{"compound": "ScAuO2", "space_group": "No. 166", "method": "LDA", "V/N [Å³ per atom]": 13}
{"compound": "KLaSe2", "space_group": "No. 166", "method": "WC", "V/N [Å³ per atom]": 32}
{"compound": "MnMo4", "space_group": "No. 166", "method": "PET-OMat-S (machine-learned potential)", "remark": "not the ground state", "V/N [Å³ per atom]": 15}
{"compound": "KCdP", "space_group": "P4/nmm", "method": "GGA-PBEsol", "V/N [Å³ per atom]": 25}
{"compound": "LaScPt2Zn", "space_group": "No. 22", "method": "PBEsol+U", "V/N [Å³ per atom]": 20}
{"compound": "Na3BiS4", "space_group": "I-43m", "method": "r²SCAN", "V/N [Å³ per atom]": 23}
{"compound": "Sn2Ge3C", "space_group": "No. 8", "method": "r²SCAN", "V/N [Å³ per atom]": 22}
{"compound": "InGaAl2N4", "space_group": "No. 160", "method": "LDA", "V/N [Å³ per atom]": 12}